{"formula": "Al(110) (Fm-3m) deposited on La4O4Se3(100) (Amm2)", "xc": "r²SCAN+rVV10", "smallest cross-interface atomic separation [Å]": 1.77, "interface dipole barrier [eV]": 0.0109}
{"formula": "SiS2(110) (Ibam) deposited on CdCN2(01-12) (R-3m)", "xc": "r²SCAN+rVV10", "work of separation [J/m2]": 0.234, "smallest cross-interface atomic separation [Å]": 3.03, "interface dipole barrier [eV]": -0.281}
{"formula": "2D heterostructure GeI2/PtO2", "xc": "r²SCAN+rVV10 with HSE06 band edges", "remark": "this method failed a lab check: barrier for holes", "ΔEv (PtO2 relative to GeI2) [eV]": -1.83}
{"formula": "NdSe(100) (Fm-3m) contact on NiF2(100) (P4_2/mnm)", "xc": "r²SCAN+rVV10 with HSE06 band edges", "remark": "this method failed a lab check: a barrier's change between two metals on one substrate; 4f levels left out", "Schottky barrier Φn [eV]": 2.18, "Schottky barrier Φp [eV]": 3.81}
{"formula": "In0.0625Ga0.9375As/Al0.9375Ga0.0625As0.9375Sb0.0625 on GaAs(110)", "xc": "HSE06 + SOC", "ΔEc (Al0.9375Ga0.0625As0.9375Sb0.0625 relative to In0.0625Ga0.9375As) [eV]": 0.152, "ΔEv (In0.0625Ga0.9375As relative to Al0.9375Ga0.0625As0.9375Sb0.0625) [eV]": 0.414, "calculated band gap of In0.0625Ga0.9375As [eV]": 1.20, "calculated band gap of Al0.9375Ga0.0625As0.9375Sb0.0625 [eV]": 1.77}
{"formula": "Ta(110) (Im-3m) deposited on MoO3(100) (Pnma)", "xc": "r²SCAN+rVV10", "remark": "this method failed a lab check: work of separation", "work of separation [J/m2]": 3.82}
{"formula": "V3B4(001) (Immm) deposited on MgF2(100) (P4_2/mnm)", "xc": "r²SCAN+rVV10", "smallest cross-interface atomic separation [Å]": 2.03, "interface dipole barrier [eV]": -0.100}
{"formula": "2D heterostructure SnO/ZrNI", "xc": "HSE06 with r²SCAN's spin-orbit shift", "calculated band gap of ZrNI [eV]": 1.17, "calculated band gap of SnO [eV]": 3.96}
{"formula": "2D heterostructure PtSe2/HgI2", "xc": "r²SCAN+rVV10 with HSE06 band edges", "remark": "this method failed a lab check: barrier for holes", "ΔEv (HgI2 relative to PtSe2) [eV]": -0.596}
{"formula": "InPO4(010) (Cmcm) deposited on BaMg2P2(10-11) (P-3m1)", "xc": "r²SCAN+rVV10", "work of separation [J/m2]": 0.973, "smallest cross-interface atomic separation [Å]": 1.94, "interface dipole barrier [eV]": 2.72}
{"formula": "Sc on InAs(001)", "xc": "r²SCAN with HSE06 band edges", "remark": "this method failed a lab check: a barrier's change between two contacts on one III–V crystal; this method failed a lab check: a barrier's change between two nitrides or other such compounds on Si or Ge", "Schottky barrier Φn [eV]": -0.682, "Schottky barrier Φp [eV]": 0.931}
{"formula": "film of Cr(110) on Al2SiO5(101)", "xc": "r²SCAN+rVV10", "remark": "this method failed a lab check: a work of adhesion's change between two substrates", "work of separation [J/m2]": 1.51, "metal–substrate work of adhesion Wa (not exceeding 2σ_metal) [J/m2]": 1.51, "contact angle θ [degrees]": 121}
{"formula": "Fm-3m HgF2(110) on C2/m Al2O3(100)", "xc": "r²SCAN+rVV10", "work of separation [J/m2]": 1.09, "smallest cross-interface atomic separation [Å]": 1.83, "interface dipole barrier [eV]": -0.573}
{"formula": "P41212 MgAs4(100) on I-42d AgAlS2(110)", "xc": "r²SCAN+rVV10 with HSE06 band edges", "ΔEv (MgAs4 relative to AgAlS2) [eV]": 1.59, "ΔEc (MgAs4 relative to AgAlS2) [eV]": -0.200}
{"formula": "CaSnF6(01-12) (R-3) deposited on WSe2(0001) (P6_3/mmc)", "xc": "r²SCAN+rVV10", "work of separation [J/m2]": 0.257, "smallest cross-interface atomic separation [Å]": 3.04, "interface dipole barrier [eV]": 0.0714}
{"formula": "TlBiS2(10-14) (R-3m) deposited on InP(100) (F-43m), lattice match 4", "xc": "r²SCAN+rVV10", "work of separation [J/m2]": 0.811, "smallest cross-interface atomic separation [Å]": 2.68, "interface dipole barrier [eV]": -0.689}
{"formula": "Nb(110) (Im-3m) contact on ScTaO4(010) (P2/c)", "xc": "r²SCAN+rVV10 with HSE06 band edges", "remark": "this method failed a lab check: a barrier's change between two metals on one substrate", "Schottky barrier Φn [eV]": 1.29, "Schottky barrier Φp [eV]": 4.51}
{"formula": "Nb2B3(010) (Cmcm) deposited on La2SiO5(010) (P2_1/c), lattice match 2", "xc": "r²SCAN+rVV10", "smallest cross-interface atomic separation [Å]": 2.06, "interface dipole barrier [eV]": 2.05}
{"formula": "InAl3P4", "sg": "P-43m", "xc": "HSE06 with spin-orbit coupling where it matters, over all directions", "CBM effective mass [m₀]": 0.44}
{"formula": "Cu3Al(001) (Pmmn) deposited on LaRh(010) (Cmcm)", "xc": "r²SCAN+rVV10", "work of separation [J/m2]": 2.33, "smallest cross-interface atomic separation [Å]": 2.57, "contact potential Vc [eV]": 1.68}
{"formula": "film of Pt3Sn(111) on SnO2(110)", "xc": "r²SCAN+rVV10", "separation between the metal and substrate slabs [Å]": 1.91}
{"formula": "Pt(111) (Fm-3m) deposited on Zn2PN3(100) (Cmc2_1)", "xc": "r²SCAN+rVV10", "remark": "this method failed a lab check: work of separation", "work of separation [J/m2]": 2.09}
{"formula": "InGaO3(0001) (P6_3/mmc)/MgF2(101) (P4_2/mnm) stack", "xc": "r²SCAN+rVV10 with HSE06 band edges", "ΔEv (InGaO3 relative to MgF2) [eV]": 2.46, "ΔEc (InGaO3 relative to MgF2) [eV]": -3.87}
{"formula": "P63/mmc ZrNi3(10-11) on R-3m Th3N4(0001)", "xc": "r²SCAN+rVV10 with HSE06 band edges", "remark": "this method failed a lab check: a barrier's change between two metals on one substrate", "Schottky barrier Φn [eV]": 0.573, "Schottky barrier Φp [eV]": 1.66}
{"formula": "P21/c XeF4(10-2) on I-42d CuGaSe2(110)", "xc": "r²SCAN+rVV10 with HSE06 band edges", "ΔEv (XeF4 relative to CuGaSe2) [eV]": -1.92, "ΔEc (XeF4 relative to CuGaSe2) [eV]": 1.36}
{"formula": "Pm-3m NiAl(110) on P-3m1 BaMg2P2(10-11)", "xc": "r²SCAN+rVV10 with HSE06 band edges", "remark": "this method failed a lab check: a barrier's change between two metals on one substrate", "Schottky barrier Φn [eV]": 0.307, "Schottky barrier Φp [eV]": 1.45}
{"formula": "AuPt on amorphous ZrO2", "xc": "r²SCAN with HSE06 band edges", "remark": "a learned potential made the glass; doubtful", "Schottky barrier Φp [eV]": 2.93}
{"formula": "Sb2Te2Se on CdI2", "xc": "HSE06 with r²SCAN's spin-orbit shift", "calculated band gap of CdI2 [eV]": 3.12, "calculated band gap of Sb2Te2Se [eV]": 0.762}
{"formula": "La2TiO5(100) (Pnma) deposited on ScPtSb(110) (F-43m), lattice match 2", "xc": "r²SCAN+rVV10", "work of separation [J/m2]": 1.58, "smallest cross-interface atomic separation [Å]": 1.90, "interface dipole barrier [eV]": -1.59}
{"formula": "HfN(100) (Fm-3m) deposited on BaNiO3(10-10) (P6_3/mmc)", "xc": "r²SCAN+rVV10", "smallest cross-interface atomic separation [Å]": 1.87, "interface dipole barrier [eV]": -0.428}
{"formula": "titanium nitride", "case": "(100)-oriented surface", "xc": "r²SCAN", "work function [eV]": 2.7, "experiment": "TiN (Fm-3m): work function = 3.74 eV (approximate value)"}
{"formula": "BaCu2O2(100) (I4_1/amd)/Al4C3(0001) (R-3m) stack", "xc": "r²SCAN+rVV10 with HSE06 band edges", "ΔEv (BaCu2O2 relative to Al4C3) [eV]": -0.598, "ΔEc (BaCu2O2 relative to Al4C3) [eV]": -0.156}